First-principles data

La4ZnTe3 (Pm-3m) / r²SCAN+rVV10 / formation enthalpy -1.43 eV atom⁻¹
Ta6Ni16Ge3Si4 (I4/mmm), (213) surface, no spin / r2SCAN / γ_surf 2.46 J/m2